La₃Pd₄Cu₄ (Immm) by DFT-r2SCAN → wavelength of the dip in R(λ) 440 nm, minimum reflectance of the dip 45 %
La2Pd2SiAs (P-6m2) by DFT-r2SCAN → wavelength of the dip in R(λ) 540 nm, minimum reflectance of the dip 30 %
YZr₃Ru₄ (R-3m) by DFT-r2SCAN → wavelength of the dip in R(λ) 500 nm, minimum reflectance of the dip 46 %
CuZrSnS₄ (Imma) by DFT-r2SCAN → wavelength of the dip in R(λ) 490 nm, minimum reflectance of the dip 27 %
CoPt2O6 (P-31m) by r2SCAN+U → wavelength of the dip in R(λ) 630 nm, minimum reflectance of the dip 19 %
Ti₄Ir₃Zn (Fmmm) by DFT-r2SCAN → wavelength of the dip in R(λ) 450 nm, minimum reflectance of the dip 47 %
ScPdAuZn (F-43m) by DFT-r2SCAN → wavelength of the dip in R(λ) 540 nm, minimum reflectance of the dip 31 %
scandium monotelluride (P6₃/mmc) by DFT-r2SCAN → wavelength of the dip in R(λ) 540 nm, minimum reflectance of the dip 18 %
TaMoGa (I4mm) by DFT-r2SCAN → wavelength of the dip in R(λ) 420 nm, minimum reflectance of the dip 51 %
ZrRh (Cmcm) by DFT-r2SCAN → wavelength of the dip in R(λ) 410 nm, minimum reflectance of the dip 47 %
YZrGa₄ (Immm) by DFT-r2SCAN → wavelength of the dip in R(λ) 460 nm, minimum reflectance of the dip 47 %
Ca₂Au₂Al₆Si₃ (I4mm) by DFT-r2SCAN → wavelength of the dip in R(λ) 580 nm, minimum reflectance of the dip 49 %
Ba₂Ca (R-3m) by DFT-r2SCAN → wavelength of the dip in R(λ) 540 nm, minimum reflectance of the dip 56 %
CaRh₂GaSi (I4mm) by DFT-r2SCAN → wavelength of the dip in R(λ) 470 nm, minimum reflectance of the dip 46 %
Ba₂SrGa₂ (Immm) by DFT-r2SCAN → wavelength of the dip in R(λ) 400 nm, minimum reflectance of the dip 39 %
CaPtGa (Pnma) by DFT-r2SCAN → wavelength of the dip in R(λ) 460 nm, minimum reflectance of the dip 39 %
La2AuO4 (I4/mmm) by DFT-r2SCAN → wavelength of the dip in R(λ) 570 nm, minimum reflectance of the dip 5 %
SrCu₂Sb₂ (P4/nmm) by DFT-r2SCAN → wavelength of the dip in R(λ) 660 nm, minimum reflectance of the dip 29 %
AcCuO3 (Pm-3m) by DFT-r2SCAN → wavelength of the dip in R(λ) 420 nm, minimum reflectance of the dip 27 %
Ca₂Pt₂Cu (Immm) by DFT-r2SCAN → wavelength of the dip in R(λ) 420 nm, minimum reflectance of the dip 42 %
BaCu₂Sb₂ (I4/mmm) by DFT-r2SCAN → wavelength of the dip in R(λ) 400 nm, minimum reflectance of the dip 40 %
Sc₈Rh (I4/mmm) by DFT-r2SCAN → wavelength of the dip in R(λ) 420 nm, minimum reflectance of the dip 35 %
Zr₃RhZn₂ (P4/mmm) by DFT-r2SCAN → wavelength of the dip in R(λ) 400 nm, minimum reflectance of the dip 40 %
La₃SbP₂ (Immm) by r2SCAN+rVV10 → wavelength of the dip in R(λ) 520 nm, minimum reflectance of the dip 32 %